Computed values

MgPd2Cu (No. 225) by HISS+SOC (remark: without LO-TO splitting) => highest optical phonon frequency at Γ 277 cm-1
Rb2NaLiSe2 (No. 115) by M11 => calculated band gap 7.34 eV
In4BPAs4 (Imm2) by DFT (PBEsol) (remark: without LO-TO splitting) => highest optical phonon frequency at Γ 478 cm-1
NaCaLaBr6 (No. 143) by DFT (r2SCAN) => mean atomic volume 28.3 Å^3/atom
Ga3Al2P2Sb3 (No. 160), +1% biaxial strain in the (0001) plane, other dimensions held by hybrid DFT (HSE06) => calculated minimum direct band gap 0.811 eV, E_strained − E_unstrained 2.534 meV per atom, mean in-plane normal stress in the tension-positive convention 1.566 GPa
Pt3Au2 (No. 164) by MS0 => density of states within about 0.2 eV of the Fermi energy 0.903 states/eV per atom
GaAl3P2Sb2 (No. 160) by GAM (remark: without LO-TO splitting) => highest optical phonon frequency at Γ 420 cm-1
K2Rb2SeSO6 (No. 156) by r²SCAN+D3(BJ) => m_e* 2.19 m0
BeCN2 (No. 119), +1.5% biaxial strain in the (001) plane by PET-OMat-S (machine-learned potential) => E_strained − E_unstrained 2.340 meV per atom, mean in-plane normal stress in the tension-positive convention 2.531 GPa
Zn5S4Se (No. 8) by hybrid DFT (HSE06) => calculated minimum direct band gap 2.951 eV, hole effective mass (harmonic mean over directions) 0.417 m0
CaZn2Al (No. 166), on the lattice of CaCu2Al by DFT (PBEsol) => basal-plane resistivity due to electron-phonon scattering at 300 K 15.26 μΩ cm, phonon contribution to the c-axis resistivity at 300 K 30.76 μΩ cm, e-ph coupling constant 0.589, average distance an electron travels between collisions at 300 K 6.177 nm
TaAu4 (No. 87) by r²SCAN+rVV10 => mean atomic volume 17.1 Å^3/atom